B2GP-PLYP-D3(BJ)//ωB97X-D3(BJ) gives the ionizing electron–WCl(NH2) collision producing WCl + NH2⁺ + 2e in the gas phase (remark: not checked against measurements; a ground state's spin is unsure) a thermochemical reaction threshold ΔE(0 K) of 15.34 eV. B2GP-PLYP-D3(BJ)//ωB97X-D3(BJ) predicts that the gas-phase ion-pair formation e⁻ + Ta(NtBu)(NEt2) → Ta(NtBu)⁻ + NEt2⁺ (rearranged) + e⁻ (remark: not checked against measurements; spin-contaminated) has a thermochemical reaction threshold ΔE(0 K) of 8.73 eV.